Computed values

crystal & system & functional & remark & result \\
\hline
a-SiO$_2$ with 4.1 F atoms/nm² & etch step (*O)SiF3 + ClF3(g) → *OClF2 + SiF4(g) (ClF3 breaking the last Si-O back bond; once the site has reacted with 2 HF), at the Si that starts bonded to F at 1.56, F at 1.57, F at 1.57 and O at 1.60 Å, whose 1.60 Å bond breaks, 1.45 nm² cell & r²SCAN+rVV10 & one patch of a glass that a learned potential made; one site of one small amorphous model; the surface is metastable, as it has a lower form & Δμ$_z$ per cell (TS − initial surface, z pointing out of the surface) 0.28 e Å; outward surface dipole change per cell from before to after the step, with any gas-phase product removed 0.06 e Å \\
(110)-oriented GaP surface, otherwise free of adsorbates & reaction Cl* + H* → HCl(g) (recombinative desorption) at two bonded surface atoms (Ga-Cl and P-H), 1.25 nm² cell & r²SCAN+rVV10 & - & change in the supercell dipole moment along the outward surface normal from the pre-reaction surface to the TS 0.10 e Å; outward dipole moment change Δμ per cell after the reaction step, relative to the surface before it, excluding any gas-phase product 0.17 e Å \\
H-Ge(100) surface (2×1, 1 H on each dimer atom) & etch step (*Ge)2(*GeH)GeH + HBr(g) → (*Ge)(*GeH)GeHBr + *GeH (HBr breaking the Ge-Ge back bond), 1.28 nm² cell & r²SCAN+rVV10 & - & outward surface dipole change per cell from before to after the step, with any gas-phase product removed -0.22 e Å \\
Si(100)-2×1 slab with the dangling bond of every dimer atom saturated by one H & reaction Si-H* + GeBr4 → Si-GeBr3* + HBr (ligand exchange on a hydrogen-ended surface), 1.18 nm² cell & r²SCAN+rVV10 & - & change in the supercell dipole moment along the outward surface normal from the pre-reaction surface to the TS -0.21 e Å; net charge on the reacting Si atom from Hirshfeld population analysis of the transition state 0.09 e; net charge on the reacting H atom from Hirshfeld population analysis of the transition state -0.04 e; net charge on the reacting Ge atom from Hirshfeld population analysis of the transition state 0.31 e; net charge on the reacting Br atom from Hirshfeld population analysis of the transition state -0.21 e; outward dipole moment change Δμ per cell after the reaction step, relative to the surface before it, excluding any gas-phase product -0.38 e Å \\